Computed values

r2SCAN+rVV10 predicts that neutral V_Li in double perovskite LiLa₂SbO₆ (40 atoms per supercell, pure elements as reference) has a formation energy of 5.81 eV. r2SCAN meta-GGA predicts that neutral V_Ti (site 2 of 3) in tetragonal Ti₅Ru₄Pd in P4/mmm (40 atoms per supercell, pure elements as reference) has a formation energy of 3.36 eV.